Computed values

| compound | space group | functional | volume [Å³/atom] |
|---|---|---|---|
| Zn4AgAu3 | R-3m | MACE-MPA-0 (machine-learned potential) | 16.1 |